DFT results

r2SCAN meta-GGA gives MnPS$_3$ in No. 12 (uniaxial strain ∥ [010]: +2.25%) a magnetization M of 0.00 μ_B/atom.

r2SCAN+D3(BJ) predicts that ordered AlSe$_{0.625}$S$_{0.375}$ in No. 156 has an average electron effective mass of 0.55 m₀.

MACE-MPA-0 (machine-learned potential) predicts that HfS$_2$O$_6$ in No. 205 has a lowest ω$_{opt}$(Γ) (< 0 if imaginary) of 54.80 cm⁻¹.

PBE+D3(BJ) gives Cd$_3$SSe$_2$ in No. 9 (remark: doubtful: it includes the strain energy of another functional's geometry) a ΔH$_f$ of -0.59 eV per atom.

r2SCAN meta-GGA gives MgMnTe2 in P-4m2 (remark: not the ground state; doubtful: it includes the strain energy of another functional's geometry) a ΔH$_f$ of -0.81 eV per atom.

PBE+D3 predicts that MgAg$_4$Cd$_2$Sn in No. 166 (uniaxial strain ∥ [0001]: -1.5%) has an electronic DOS in a window of about ±0.2 eV centered on the Fermi energy of 0.269 states/eV per atom.

rev-vdW-DF2 predicts that Ni$_3$GeO$_4$ in No. 8 (uniaxial strain ∥ [001]: -2%) has an electronic DOS in a window of about ±0.2 eV centered on the Fermi energy of 0.449 states/eV per atom, a spin polarization near the Fermi level of -27.58 %, a max. atomic spin moment m$_s$ of 1.423 μB, an E$_{strain}$ of 1.813 meV/atom and a stress along the uniaxial loading direction (positive for tension) of -2.805 GPa.

DFT (PBEsol) predicts that TiCoPtCu in No. 47 has a Fermi velocity averaged over the Fermi surface of 3.511 10⁵ m/s.